Computed values

compound, space group, system, theory, remark, smallest-magnitude principal value of the ³¹P hyperfine tensor [MHz], intermediate-magnitude principal value of the ³¹P hyperfine tensor [MHz], largest-magnitude principal value of the ³¹P hyperfine tensor [MHz]
zinc-blende GaP, F-43m, "N on P's site next to Si on Ga's site, charge 0, spin 1/2, about Cs symmetry, nucleus: P with 4 Ga at 2.36 to 2.38 Å, 6.13 Å from the atom with the most spin, mean of 2 alike", HSE06, probably depends on the cell's size; the isotropic part lacks core polarization, 78.4, 80.2, 87.1